Calculated properties

Formula  Method  Result
reaction MoO2Cl2* + SiH3* → MoO2Cl* + SiH3Cl* on Mo/Si-terminated tetragonal MoSi2(110)  rev-vdW-DF2  Mo-Cl distance in the transition state (breaking bond) 3.02 Å; Cl-Si distance in the transition state (forming bond) 2.78 Å; magnitude of the transition state's imaginary frequency (rigid slab) 116 cm-1; net Bader charge on the adsorbate in the transition state -1.32 e; zero-point correction to the forward barrier -0.02 eV
surface reaction MoCl(ads) → Mo(ads) + Cl(ads) on Mo(111)  rev-vdW-DF2  Mo-Cl distance in the transition state (breaking bond) 3.20 Å; magnitude of the transition state's imaginary frequency (rigid slab) 42 cm-1; net Bader charge on the adsorbate in the transition state -0.72 e; zero-point correction to the forward barrier -0.01 eV
MoOCl2* → MoOCl* + Cl* on the Mo/N-terminated β-Mo2N(001) surface  rev-vdW-DF2  Mo-Cl distance in the transition state (breaking bond) 3.16 Å; magnitude of the transition state's imaginary frequency (rigid slab) 50 cm-1; net Bader charge on the adsorbate in the transition state -1.21 e; zero-point correction to the forward barrier -0.01 eV
MoOCl3_ads → MoOCl2_ads + Cl_ads on silicon-terminated Mo3Si(110)  rev-vdW-DF2  Mo-Cl distance in the transition state (breaking bond) 3.65 Å; magnitude of the transition state's imaginary frequency (rigid slab) 61 cm-1; net Bader charge on the adsorbate in the transition state -1.68 e; zero-point correction to the forward barrier -0.01 eV